First-principles data

| compound | symmetry | system | theory | result | experiment |
|---|---|---|---|---|---|
| tetragonal ordered Zr1.5Ti0.5Cu | No. 99 | - | r2SCAN | E_form -0.11 eV/atom | - |
| vacancy-ordered double perovskite Rb2PtBr6 | Fm-3m | - | HSEsol | calculated direct band gap 2.26 eV; calculated energy gap including spin-orbit interaction 2.18 eV; mass density 4.98 g/cm^3; energy above the convex hull of competing phases -123 meV/atom | - |
| alpha-TeO2 | P41212 | - | HSE06 | calculated electronic band gap 4.14 eV | optical gap 3.75 eV (α) |
| monoclinic O5 Sc1 V3 | No. 8 | - | r2SCAN+U | mass density 4.84 g/cm^3 | - |
| tetragonal Al1 C4 Na1 | No. 134 | - | r2SCAN | mass density 1.57 g/cm^3; energy above the convex hull of competing phases 333 meV/atom; atomisation energy per atom 5.59 eV/atom | - |
| tetragonal Li1 Rh1 Ru1 Sb1 | No. 129 | spin-restricted | r2SCAN | modulus of rigidity (G) 89 GPa; elastic modulus (E) 229 GPa | - |
| monoclinic Mn1 O4 Rb1 Te1 | No. 12 | - | r2SCAN+U | total magnetic moment per atom 0.00 μB/atom | - |
| rhombohedral Sb1 Te3 Tl3 | No. 160 | - | r2SCAN+rVV10 | mass density 7.48 g/cm^3; energy above the convex hull of competing phases 47 meV/atom; atomisation energy per atom 2.73 eV/atom | - |